r2SCAN meta-GGA predicts that a Ga atom (bonded to 6 O; 2.51 Å from the defect) at interstitial H (charge +1; as a hydroxyl; nearest metals Ga at 2.4 Å, Ga at 2.5 Å, In at 2.7 Å, Ga at 2.9 Å and Ga at 3.0 Å) in non-crystalline In–Ga–Zn oxide with [In]:[Ga]:[Zn] = 2:3:1 (remark: not checked against measurements; a learned potential made the glass; without the cell's charged background, about 0.2 eV higher per unit of positive charge; with the core hole its sign may differ) has an initial-state contribution to the Ga 1s binding energy shift from the average over Ga atoms in the defect-free film of -0.05 eV and a Ga 1s binding energy shift without final-state effects, relative to the same atom in the absence of the defect of 0.28 eV.

r2SCAN meta-GGA gives a Ga atom (bonded to 5 O; 3.25 Å from the defect) at interstitial H (charge -1; as H on metal; nearest metals Ga at 1.6 Å, Ga at 1.8 Å, Zn at 2.8 Å, Ga at 3.1 Å and In at 3.2 Å) in amorphous In-Ga-Zn oxide (In:Ga:Zn = 1:4:1) (remark: not checked against measurements; a learned potential made the glass; usually not the lowest form at this charge; without the cell's charged background, about 0.2 eV higher per unit of positive charge; with the core hole its sign may differ) an initial-state contribution to the Ga 1s binding energy shift from the average over Ga atoms in the defect-free film of 0.25 eV and a Ga 1s binding energy shift without final-state effects, relative to the same atom in the absence of the defect of 0.10 eV.

r2SCAN meta-GGA predicts that a Ga atom (bonded to 5 O; 3.61 Å from the defect) at an O vacancy (charge 0; the missing O was bonded to 2 In and 1 Ga; nearest metals In at 1.8 Å, Ga at 1.8 Å, In at 2.5 Å, Ga at 3.6 Å and Ga at 3.6 Å) in amorphous indium gallium oxide with an atomic In:Ga ratio of 1:2 (remark: not checked against measurements; a learned potential made the glass; with the core hole its sign may differ) has an initial-state contribution to the Ga 1s binding energy shift from the average over Ga atoms in the defect-free film of -0.59 eV and a Ga 1s binding energy shift without final-state effects, relative to the same atom in the absence of the defect of 0.00 eV.

r2SCAN meta-GGA gives a Ga atom (bonded to 4 O; 3.21 Å from the defect) at an O vacancy holding two H (charge 0; as two H on metals; the missing O was bonded to 2 Ga and 1 Zn; nearest metals Ga at 1.7 Å, Ga at 1.9 Å, Zn at 2.0 Å, Zn at 3.0 Å and Ga at 3.1 Å) in amorphous Ga-Zn oxide (Ga:Zn = 2:1) (remark: not checked against measurements; a learned potential made the glass; with the core hole its sign may differ) an initial-state contribution to the Ga 1s binding energy shift from the average over Ga atoms in the defect-free film of 0.25 eV and a Ga 1s binding energy shift without final-state effects, relative to the same atom in the absence of the defect of 0.03 eV.